First-principles data

Calculations on the reaction TiCp2* → Ti(cyclo[CCHCHCHCH])(Cp)* + H* on Si/Ti-terminated C54-TiSi2(131) (axes a < b < c) with r²SCAN+rVV10//rev-vdW-DF2 (remark: this method puts whole depositions too far uphill; an adsorbate's ring lies on the surface, and has nearly left its metal) yield a Δ_rE for separately adsorbed species of 0.04 eV.
Calculations on a C dangling bond (backed by three Si) with added OH near the interface of Al2O3 on 4H-SiC(0001) (1.1 Å into the 4H-SiC from interface 2, the C face, (000-1), of 4H-SiC against Al2O3) with HSE06 (remark: one site in one model; the passivant also bonds to other atoms; the passivant doesn't stay bonded at the defect; the defect moves or rebonds away from this site; its depth differs with its charge) yield a total spin magnetic moment (q = +2) of 0.00 Bohr magnetons.
With rev-vdW-DF2, we obtain for the reaction MoCl4* + SiCl3* → MoCl3* + SiCl4* on Mo/Si-terminated tetragonal MoSi2(110) (remark: this method puts whole depositions too far uphill) a Δ_rE for separately adsorbed species of 0.85 eV.
Calculations on a Ga atom (bonded to 4 O; 3.43 Å from the defect) at interstitial H (charge -1; as a hydroxyl; nearest metals Zn at 2.4 Å, In at 2.5 Å, Zn at 2.7 Å, In at 2.8 Å and In at 3.0 Å) in a-InGaZnO (In:Ga:Zn = 4:1:1) with r2SCAN (remark: not checked against measurements; a learned potential made the glass; it may ionize in a larger cell; metals trap two of the electrons, and in HSE06 such forms are almost never as stable as charge +1; without the cell's charged background, about 0.2 eV higher per unit of positive charge; with the core hole its sign may differ) yield an initial-state Ga 1s core-level shift (CLS) from the mean Ga binding energy in the defect-free film of -0.31 eV and an initial-state chemical shift of the Ga 1s XPS binding energy from the same atom's defect-free value of 0.04 eV.
With HSE06 ΔSCF, we obtain for a Zr atom (bonded to 6 O at 1.98 to 2.21 Å; 4.4 Å from the defect's centre; 4.9 Å into the amorphous Hf0.5Zr0.5O2 from the SiO2/Hf0.5Zr0.5O2 interface nearest the channel's upper face) at interstitial H (charge +1; 4.9 Å into the amorphous Hf0.5Zr0.5O2 from the SiO2/Hf0.5Zr0.5O2 interface nearest the channel's upper face) in a stack of Hf0.5Zr0.5O2/SiO2 on a (001)-oriented silicon substrate (remark: atoms' shifts narrowly missed their lab check; one small model of the interface; a final state kept from drawing electrons into an empty level) a Zr 3d CLS vs. mean BE inside defect-free a-Hf0.5Zr0.5O2 of 0.03 eV.
With r²SCAN+rVV10, we obtain for the ligand transfer F* + Hhfac → hfac* + HF, which hands hfac to a top Sn atom (originally bonded to 6 F) on SnF4(001) (1.65 nm² cell) an equilibrium length of the newly formed O-Sn bond in the optimized product structure of 2.10 angstrom.
With PBEsol on HSE06 geometries, we obtain for antisite phosphorus on the gallium sublattice in cubic GaP (charge +1, spin 1/2, about C3v symmetry, nucleus: P with 1 P at 2.25 Å and 3 Ga at 2.39 to 2.43 Å, 3.92 Å from the atom with the most spin, mean of 3 alike) a Voronoi spin population of the atom of 0.066 electrons.
With r²SCAN+rVV10, we obtain for the ligand transfer Cl* + HCOOH → HCOO* + HCl, which hands HCOO to a top Hf atom (originally bonded to 4 O and 3 Cl) on chlorinated monoclinic HfO2(-111), with 9.2 Cl per nm² (1.31 nm² cell) (remark: a far lower form of the product probably exists; includes the strain of a crowded layer; the product has a lower form) a change in zero-point energy from the separated reactants to the separated products of -0.14 eV.
With r2SCAN, we obtain for Co substituting for Ru at the coincidence interface of RuAl(110) with N-terminated TiN(111) (substituting on the most compressed Ru site, one solute atom per 1.64 nm², matched at 13:21 surface cells, rotated by 11.3°, TiN strained by 1.7% and -1.2%) (remark: not checked against measurements; an idealized interface, with no sites tried inside the TiN) a segregation energy relative to a substitutional site in bulk RuAl (negative = favorable segregation) of -0.30 eV.
Calculations on Si2Cl6 on CH3-covered, Si-terminated TaSi2(10-12) (CH3 coverage 6.5 nm⁻²) (surface cell area 1.53 nm²) with rev-vdW-DF2 (remark: the surface itself rearranges) yield a net Bader charge of the adsorbate of -0.01 e, a work function change upon adsorption, ΔΦ of -0.10 eV and a highest-frequency harmonic mode of the adsorbate of 591 cm^-1.
With r²SCAN+rVV10, we obtain for one CO molecule in amorphous GeS2 (at one cell's lowest site, centred 3.3 Å from the nearest atom of the undisturbed glass, closest contact C to S 3.17 Å, at rest) (remark: a learned potential made the glass) a highest harmonic normal-mode frequency of the gas species with the glass network fixed of 2170 cm^-1, a 2nd highest harmonic vibrational wavenumber of the guest in the rigid glass of 150 cm^-1, a 3rd highest harmonic normal-mode frequency of the gas species with the glass network fixed of 110 cm^-1, a harmonic vibrational frequency of the guest's 4th highest mode with the glass atoms frozen of 70 cm^-1, a harmonic vibrational frequency of the guest's 5th highest mode with the glass atoms frozen of 70 cm^-1 and a harmonic vibrational frequency of the guest's 6th highest mode with the glass atoms frozen of 50 cm^-1.
With PBEsol on rescaled r²SCAN geometries, we obtain for an additional Br atom in a-Ta2N (in one cell, at the highest saddle of the easiest endless path, with nearby atoms Ta 2.53, Ta 2.59, Ta 2.61, Ta 2.64, Ta 2.72, Ta 2.78, Ta 2.84 Å away, without zero-point energy) (remark: not checked against measurements; a cell of the glass isn't fully settled; the settled glass's own saddles weren't calculated, which makes the barrier unsure; for H in metallic glasses such barriers are mostly above the measured ones; a learned potential made the glass) an activation energy for permeation per atom relative to Br2 gas of 3.10 eV.
With r2SCAN, we obtain for Ga on Al's site next to Y on Al's site in α-Al2O3 (R-3c) (in its lowest form at each charge) (remark: its two charges lie on unlike sites or axes; one charge would lose its carrier to a band; not checked against measurements) a (+/0) charge transition level above the VBM of -0.07 eV, a dε(+1/0)/dP, referenced to the VBM of -4 meV/GPa and a pressure dependence of the (+1/0) level depth below E_C, d(E_C − E_T)/dP of 53 meV/GPa.
With r2SCAN, we obtain for a rhodium substitutional on magnesium in Zn7MgSe8 (F-43m) (ordered alloy) a nearest-neighbor Rh-Se distance (charge state -1) of 2.49 angstrom and a rhodium displacement from the lattice site in the -1 charge state of 0.22 angstrom.
With HSE06 (partly with r²SCAN force constants) + T-matrix and Boltzmann transport, we obtain for a cobalt substitutional on boron in BN (F-43m) (neutral defect with 2 unpaired electrons) (remark: the same calculation in r2SCAN missed its lab check; leaves out scattering by the defect's spin or reorientation; rough, as it's largely extrapolated to long waves; rough, as its electronic state depends on the k-points; the force constants are rough) a κ_lat(300 K) at a defect concentration of 1×10²¹ cm⁻³ of 77.1 W m-1 K-1.
With HSE06 (relaxed in HSE06), we obtain for interstitial O in non-crystalline In-Zn oxide of metal ratio In:Zn = 1:1 (at a site where it rests at charge 0 as a peroxide ion, with O bonded to Zn at 1.99 Å, Zn at 2.16 Å, In at 2.21 Å, and O bonded to Zn at 2.12 Å, Zn at 2.19 Å, In at 2.30 Å) (remark: a learned potential made the glass; not checked against measurements, and a related check on crystals missed; one site in one model; includes a lasting rearrangement of the glass) a (0/−) charge transition level below the CBM of 0.40 eV, a (−/2−) charge transition level below the CBM of 1.06 eV, a (0/2−) charge transition level above the VBM of 1.39 eV and a (−/2−) charge transition level above the VBM of 1.06 eV.
Calculations on a hafnium–beryllium defect pair (Hf_Al–Be_Al) in wurtzite AlN (P6_3mc) (charge -1, spin 1/2, about C1 symmetry, nucleus: Al with 4 N at 1.87 to 1.90 Å, 5.41 Å from the atom with the most spin) with DD-PBE0 on HSE06 geometries yield a ²⁷Al quadrupolar coupling constant of 2.13 MHz and a Voronoi spin population of the atom of 0.006 electrons.
Calculations on the Sn-containing (21-31) twin boundary (TB) in HCP Ru (occupying Ru lattice sites, 1.07 solutes per nm²) with PBEsol + Landauer transport (remark: the same calculation in r2SCAN missed its lab check on pure metals' clean boundaries; may not be converged) yield an impurity-induced excess boundary resistance (resistance × area) of 0.029 fΩ m², a specific resistance (resistance × area) of 0.795 fΩ m², an electron reflection coefficient R (mean) of 54.6 % and an area-normalized Landauer conductance of 0.6860 ×10¹⁵ S/m².
With ωB97M-V/C-PCM//B3LYP-D4, we obtain for the aqueous cleavage of the Si-C bond of SiF3-CH=CH2 (a cluster model of a low-k film, as made or after a plasma) by OH⁻ (3 further explicit waters, etchant at 1 mol/L, associative path) (remark: this method missed its lab check) a largest free energy barrier at 25 °C measured from the reactants or any preceding minimum of 124.2 kJ/mol and a lg(k/s⁻¹) per bond from Eyring theory at 25 °C and c(etchant) = 1 mol/L of -9.0.
Calculations on vacant O site in amorphous In–Ga–Zn oxide (In:Ga:Zn = 5:1:6) (162-atom supercell, sample 2) with HSE06 + transition-state theory with r²SCAN prefactors (remark: a learned potential made the glass; not checked against measurements; corrected for the glass's own relaxation) yield a log10 of the defect diffusion coefficient in cm²/s at 200 °C, with the Fermi level at the CBM and trapping at charge 0 of -16.0.
With RPBE, we obtain for FeCo (Pm-3m) (sheared along [-1-11] on (112), cell otherwise free to relax) (remark: not checked against measurements) a shear strain (engineering) at peak stress of 18.7 %.
With r²SCAN+rVV10, we obtain for the etch step (*Si)2(*SiCl)SiCl + CF3(g) → (*Si)2SiCl(CF3) + *SiCl• (CF3• breaking the Si-Si dimer bond) on Si(100)-(2×1), with one Cl on each dimer atom (1.18 nm² cell) (remark: not checked against measurements) an initial-state adsorption energy E_ad (negative for binding) of -0.18 eV and a ΔE_rxn from isolated reactants to product of -0.28 eV.
Calculations on the homogeneous gas-phase protolytic reaction between TiH2Br2 and H2 producing TiH3Br and HBr with collision-limit rate theory on r²SCAN-D4//ωB97X-D3(BJ) (remark: the same calculation in ωB97M-V missed its lab check on rates; no saddle was found, and the real rate may be far lower) yield a log10 k_∞ at 100 °C (upper limit, k_∞ in cm³ molecule⁻¹ s⁻¹) of -37.7, a log10 k_∞ at 200 °C (upper limit, k_∞ in cm³ molecule⁻¹ s⁻¹) of -31.4, a log10 k_∞ at 300 °C (upper limit, k_∞ in cm³ molecule⁻¹ s⁻¹) of -27.4 and a log10 k_∞ at 400 °C (upper limit, k_∞ in cm³ molecule⁻¹ s⁻¹) of -24.5.
Calculations on polar orthorhombic ZrO2 (space group Pca2_1) with 6.25% of the cations replaced by Al and 6.25% by Ta (coherent with the (001) plane of the polar phase at -2% biaxial strain, in its own most stable orientation, one SQS supercell (Zr28Al2Ta2O64)) with HSE06 on r²SCAN+rVV10 geometries (remark: not checked against measurements) yield a relative energy (polar Pca2_1 film = 0) of -12.5 meV per formula unit.